Compound  Space group  Case  Functional  M_tot per cell [μ_B]  Maximum atom-resolved spin moment [μ_B]
monoclinic sodium manganese silicate (Na2MnSiO4)  Pc  neutral O vacancy (V(O)) (site 2 of 4), 32-atom host supercell  DFT-r2SCAN  20  4.178
CsNaHgTe2  C2/m  As substituting for Te, 1 in 12  DFT-r2SCAN  1  0.429